## CuPS3 (space group P42/mnm), (101) surface, top layer S, then Cu, from the bulk band edges
r²SCAN results
valence band maximum below the vacuum level: 5.42 eV

## T2-MgAl2C2 (space group P-3m1), (10-10) surface, ending in half a plane of Mg over AlC, from the bulk band edges
r²SCAN results
valence band maximum below the vacuum level: 3.41 eV

## C8H8DyNO9 (space group P-1), (101) surface, top layer O, then O and H, from the bulk band edges
HSE results
remark: 4f levels left out
valence band maximum below the vacuum level: 6.55 eV

## tetragonal YOF (space group P4/nmm), (101) surface, ending in OF over Y, from the bulk band edges
HSE results
valence band maximum below the vacuum level: 7.14 eV

## rock salt strontium monosulfide (space group Fm-3m), (110) surface, top layer SrS, then SrS, from the bulk band edges
HSE results
valence band maximum below the vacuum level: 5.21 eV

## K2CdPb (space group Cmcm), (100) surface, top layer K, then CdPb, from the bulk band edges
r²SCAN results
valence band maximum below the vacuum level: 2.01 eV

## Ba3Sc4O9 (space group R-3), (01-12) surface, top layer BaO, then O, from the bulk band edges
r²SCAN results
valence band maximum below the vacuum level: 4.27 eV

## La3AgSnS7 (space group P63), (10-10) surface, top layer S, then S and La, from the bulk band edges
r²SCAN results
valence band maximum below the vacuum level: 5.96 eV